Simulation summary

| Crystal | Symmetry | Theory | Remark | Result |
|---|---|---|---|---|
| InB3N4 | P-43m, cubic | LDA | doubtful: it includes the strain energy of another functional's geometry | BN–InN mixing energy (F-43m endmembers as reference) 705.7 meV/atom |
| Ge2BiNbO6 | R3 | rVV10 | - | E_f -1.75 eV/atom |